a-Al0.66Si0.21Ti0.13O1.67 by r2SCAN+rVV10 (remark: a learned potential made the glass) → density ρ 3.142 g/cm^3, modulus of elasticity in tension 134 GPa, average coordination number of the cations 4.64, average distance between bonded atoms 1.803 angstrom, energy of formation -3.16 eV atom⁻¹